Simulation summary

Within HSE, a sheet of ZrTiSe2Te2 is found to have a DOS within ~0.4 eV of EF of 0.190 states/eV per atom.
Substitutional Pt on the Ni site (next to 12 Ni) in ZnNi7 [No. 225] (1 in 28) was studied in optB86b-vdW, where its DOS within ~0.4 eV of EF equals 1.298 states/eV per atom, its spin polarization near the Fermi level equals -43.16 % and its largest local magnetic moment (spin contribution) equals 0.510 Bohr magnetons.
Substitutional Zr on the Ti site (site 3 of 3) in Al2Ti3HfC2 [No. 156] (1 in 12) was studied in r²SCAN+SOC, where its DOS within ~0.4 eV of EF equals 0.352 states/eV per atom.
Within PBEsol+SOC, Ni6Sb [P4/mmm] is found to have a DOS within ~0.4 eV of EF of 1.379 states/eV per atom, a largest local magnetic moment (spin contribution) of 0.561 Bohr magnetons and a maximum absolute m_orb over all atomic sites of 0.040 Bohr magnetons.